Pt6Ga8Ge (space group R-3), (10-11) surface, 11.8 Å film by DFT (PBEsol) => work function φ 4.73 eV
SrMg$_4$ (space group I4/m, no. 87), (1 1 0) slab, 10.2 Å thick film by rev-vdW-DF2 => work function φ 3.87 eV
silver(II,III) oxide, slab model of the (010) surface, thickness ~9 Å, S replacing the outermost O atoms by BLYP => work function φ 5.51 eV
HfTaS3Se (space group Pm, No. 6), 2D form, 1-layer by r²SCAN+D3(BJ) (remark: doubtful) => work function φ 5.19 eV
V3Cr2Ru (space group P4/mmm), (101) surface, 11.0 Å film by hybrid DFT (HSE06) => work function φ 3.82 eV
SrYAu$_2$Zn$_2$ (space group P$\bar{3}$m1, no. 164), (11$\bar{2}$0) slab, 9.1 Å thick film by hybrid DFT (HSE06) => work function φ 3.28 eV
HfTi2C2N (space group P3m1), (11-20) surface, 6.2 Å film by DFT (PBEsol) => work function φ 3.48 eV
Ti$_2$Co$_2$NiSi$_4$ (space group P$\bar{3}$m1, no. 164), (11$\bar{2}$0) slab, 3.8 Å thick film by hybrid DFT (HSE06) => work function φ 4.14 eV
Pt$_3$S$_2$Se$_2$Te$_2$ (space group C2/m, no. 12), (0 0 1) slab, 17.4 Å thick film by hybrid DFT (HSE06) => work function φ 5.23 eV
ScSnO$_2$ (space group R$\bar{3}$m, no. 166), (11$\bar{2}$0) slab, 8.0 Å thick film by DFT (PBEsol) (remark: doubtful) => work function φ 3.42 eV
MgTiTa (space group P4/nmm, no. 129), (1 1 0) slab, 6.9 Å thick film by r²SCAN+SOC => work function φ 4.13 eV
La$_4$RuAu (space group C2/c, no. 15), (1 0 0) slab, 8.3 Å thick film by DFT (r2SCAN) => work function φ 2.52 eV
Rh$_5$Pt$_3$ (space group P4/mmm, no. 123), (1 1 0) slab, 9.6 Å thick film by DFT (r2SCAN) => work function φ 5.36 eV
Zr$_2$Ni$_4$ZnAl (space group P$\bar{3}$m1, no. 164), (10$\bar{1}$0) slab, 7.0 Å thick film by DFT (LDA) => work function φ 4.00 eV
PdNi$_5$ (space group P$\bar{6}$2m, no. 189), (10$\bar{1}$0) slab, 7.5 Å thick film by hybrid DFT (HSE06) (remark: doubtful) => work function φ 4.16 eV
CeAgAs$_2$ (space group P4/nmm, no. 129), (1 0 0) slab, 4.0 Å thick film by DFT (PBEsol) => work function φ 4.11 eV